DD-RSH-CAM predicts that a barium dopant on a gallium site in wurtzite gallium(III) nitride in P6₃mc has a distance from the Ba atom to its nearest neighbour, N (charge +1) of 2.37 Å, a displacement of the Ba atom from the lattice site (charge +1) of 0.14 Å, a distance from the Ba atom to its nearest neighbour, N (charge 0) of 2.32 Å, a displacement of the Ba atom from the lattice site (charge 0) of 0.24 Å, a distance from the Ba atom to its nearest neighbour, N (charge -1) of 2.38 Å and a displacement of the Ba atom from the lattice site (charge -1) of 0.18 Å.

DFT-r2SCAN gives a barium dopant on an aluminum site in wurtzite aluminum nitride (remark: this charge state isn't settled) a distance from the Ba atom to its nearest neighbour, N (charge +3) of 2.37 Å and a displacement of the Ba atom from the lattice site (charge +3) of 0.03 Å.